Computed values

gas-phase DEA reaction CH2FCHF2 + e⁻ → CHF2CH2 + F⁻, parent molecule: 1,1,2-trifluoroethane
functional: r²SCAN-D4//ωB97X-D3(BJ)
remark: not checked against measurements
thermochemical threshold energy at 0 K: 1.27 eV

the gas-phase dissociative electron attachment e⁻ + AlH3(CO) → AlH2(CO)⁻ + H
functional: ωB97M-V//ωB97X-D3(BJ)
remark: not checked against measurements
thermochemical threshold energy at 0 K: 2.31 eV

gas-phase electron-impact dissociative ionization Ca(OH) + e⁻ → Ca⁺ + OH + 2e⁻
functional: B2GP-PLYP-D3(BJ)//ωB97X-D3(BJ)
remark: not checked against measurements
thermochemical threshold energy at 0 K: 10.01 eV

electron ionization of gaseous MgF with loss of a neutral fluorine atom to leave Mg⁺ + 2e⁻
functional: B2GP-PLYP-D3(BJ)//ωB97X-D3(BJ)
remark: not checked against measurements
thermochemical threshold energy at 0 K: 12.04 eV

gas-phase dissociative ionization e⁻ + 4-MeC6H4NH2 → C6H6N⁺ (SMILES Nc1cc[c]cc1) + CH3 + 2 e⁻, parent molecule: 4-methylaniline
functional: CCSD(T)//ωB97X-D3(BJ)
thermochemical threshold energy at 0 K: 12.11 eV

gas-phase dissociative electron attachment e⁻ + GaMe2(OAc) → GaMe(OAc)⁻ + CH3
functional: ωB97M-V//ωB97X-D3(BJ)
remark: not checked against measurements
thermochemical threshold energy at 0 K: 1.82 eV

gas-phase ion-pair formation e⁻ + Ru(cod)(CO) → Ru(cod)⁻ + CO⁺ + e⁻, cod: 1,5-cyclooctadiene
functional: ωB97M-V//ωB97X-D3(BJ)
remark: not checked against measurements
thermochemical threshold energy at 0 K: 15.69 eV

dissociative electron ionisation of an isolated CHFClBr molecule giving neutral CHFCl, Br⁺ and 2 outgoing electrons
functional: CCSD(T)//ωB97X-D3(BJ)
thermochemical threshold energy at 0 K: 14.40 eV

SiH3O⁻ formation from SiCl3(OSiH3) by gas-phase DEA with loss of neutral SiCl3
functional: PBE0-D3(BJ)//ωB97X-D3(BJ)
remark: not checked against measurements
thermochemical threshold energy at 0 K: 2.44 eV

gas-phase ion-pair formation e⁻ + MoO2Et → Mo(O)Et⁺ (rearranged) + O⁻ + e⁻
functional: ωB97M-V//ωB97X-D3(BJ)
remark: not checked against measurements; unsure, as CCSD(T) disagrees; a ground state's spin is unsure
thermochemical threshold energy at 0 K: 12.21 eV

gas-phase dissociative electron attachment e⁻ + Ru(acac)3 → Ru(acac)2 + acac⁻, acac: acetylacetonato
functional: B2GP-PLYP-D3(BJ)//ωB97X-D3(BJ)
remark: not checked against measurements
thermochemical threshold energy at 0 K: 0.52 eV

dissociative electron ionisation of an isolated MnI(CO)3 molecule giving neutral Mn(CO)3, I⁺ and 2 outgoing electrons
functional: B2GP-PLYP-D3(BJ)//ωB97X-D3(BJ)
remark: not checked against measurements; includes a large, rough spin-orbit shift; a ground state's spin is unsure; spin-contaminated
thermochemical threshold energy at 0 K: 14.01 eV

gas-phase ion-pair formation e⁻ + GaMe2(NCO) → GaMe2⁺ + NCO⁻ + e⁻
functional: CCSD(T)//ωB97X-D3(BJ)
remark: not checked against measurements
thermochemical threshold energy at 0 K: 7.16 eV

gas-phase DEA reaction GeCl(OH)3 + e⁻ → Ge(OH)3 + Cl⁻
functional: CCSD(T)//ωB97X-D3(BJ)
remark: not checked against measurements
thermochemical threshold energy at 0 K: 0.66 eV

electron-impact ion-pair formation from gas-phase SnClBr giving SnBr⁺ and Cl⁻
functional: PBE0-D3(BJ)//ωB97X-D3(BJ)
remark: not checked against measurements
thermochemical threshold energy at 0 K: 7.47 eV

the gas-phase dissociative electron attachment e⁻ + TiCp(NH2) → TiCp + NH2⁻
functional: r²SCAN-D4//ωB97X-D3(BJ)
remark: not checked against measurements; a ground state's spin is unsure
thermochemical threshold energy at 0 K: 3.63 eV